non-crystalline In–Ga–Zn oxide with [In]:[Ga]:[Zn] = 1:4:1, O atom (neighbours Ga at 1.83 Å (which has 5 O), Ga at 1.86 Å (4 O), Zn at 2.06 Å (5 O)), undefected host, quenched structure no. 1, broadening width 1 eV, energies corrected to reproduce the experimental peak in ZnO by r²SCAN with a full core hole (remark: not checked against measurements; a learned potential made the glass) → X-ray absorption cross-section σ at O K-edge peak 1 of 2 1.06 Mb, peak absorption cross section at the oxygen K edge (2nd peak out of 2) 0.85 Mb
a parallel bilayer of MgBr2 on HfSe2 midway between AbC AbC and AbC BcA stacking, sites lettered from the bottom, anions in capitals, strained to a common lattice by rev-vdW-DF2 (remark: not checked against measurements) → dipole potential step (upper vacuum relative to lower vacuum) 109.0 mV
Ga adatom on Pt(100) by r²SCAN+rVV10 (remark: this method missed its lab check on barriers) → adatom migration barrier for hopping in the most favorable direction 1.034 eV, activation energy for adatom exchange with a surface atom 0.609 eV
a-InGaZnO₄ with 6.9 surface OH sites per nm², band of the Si-Cl stretch of Cl bonded to Si (mixed with the Si-Si stretch of Si bonded to three Cl and Si; the higher in wavenumber of 2 such; one mode per cell) at the reacting site after the step O-Si(SiCl3)Cl2* + H2O → O-Si(SiCl3)Cl(OH)* + HCl (earlier: Si2Cl6 binds at O-H and loses Cl as HCl; SiCl3 = trichlorosilyl), cell area 1.2 nm² by DFT-PBEsol (remark: one small patch, and a learned potential made the glass; another conformer than in r2SCAN+rVV10; the product may have lower forms) → mean length of the bonds involved in the stretch 2.054 Å
NH₂/H-terminated GaN(10-10) (one NH₂ per surface Ga, one H per surface N), reaction N-H* + GaCl3 → N-GaCl2* + HCl (first ligand exchange), 0.99 nm² supercell by r²SCAN+rVV10 (remark: this method missed its lab check on barriers) → forward barrier from the adsorbed state 0.75 eV, E(TS) − E(separated reactants) -1.70 eV, backward activation energy from the adsorbed product complex 0.96 eV, overall barrier height including desorption, max(Ej − Ei) over all states i and later states j 1.64 eV
β-Si3N4(0001) with 6.0 NH2 and 6.0 NH per nm², reaction N-SiH2(NMe2)* + NH3 → N-SiH2(NH2)* + HNMe2 (co-reactant's ligand exchange; following N-H* + SiH2(NMe2)2 → N-SiH2(NMe2)* + HNMe2; the grafted Si is bonded to one NH of the surface), 1.50 nm² cell by transition-state theory on RPBE//r²SCAN+rVV10 (remark: r2SCAN+rVV10 missed its lab check on barriers) → decadic logarithm of the rate of passage over the barrier (s⁻¹ per empty site) starting from gas at 1 Torr and 100 °C -18.3, decadic logarithm of the rate of passage over the barrier (s⁻¹ per empty site) starting from gas at 1 Torr and 200 °C -13.9, decadic logarithm of the rate of passage over the barrier (s⁻¹ per empty site) starting from gas at 1 Torr and 300 °C -11.1, decadic logarithm of the rate of passage over the barrier (s⁻¹ per empty site) starting from gas at 1 Torr and 400 °C -9.0
gas-phase SiH₂Cl₂ activation by Pt(CH₃)₂(CO)₂ through oxidative addition to yield Pt(SiH₂Cl)(CH₃)₂Cl(CO)₂ by ωB97X-D3(BJ) → activation entropy at 298 K and 1 bar relative to the separated reactants on the singlet surface -189.1 J/(mol K), ΔZPVE from the separated reactants to the singlet TS 4.3 kJ/mol
monoclinic ZrO₂, Ta_{Zr}-Ga_{Zr}, charge -1, spin 1/2, about C1 symmetry, nucleus: Zr with 7 O at 2.04 to 2.28 Å, 3.42 Å from the atom with the most spin by DFT-HSE06 (remark: not checked against measurements) → ⁹¹Zr nuclear quadrupole coupling constant (NQCC) -22.0 MHz, η_EFG 0.32